crystal, system, method, remark, solute energy relative to that at its most favourable site in bulk Ru (negative values indicate a segregation tendency) [eV]
interstitial S at the asymmetric 70° grain boundary (10 -6 -4 1)/(8 -6 -2 -9) in hcp Ru, "site ranked 1 of 76 from the most stable by a learned potential, 0.99 solute atoms per nm²", PBEsol, not checked against measurements, -3.03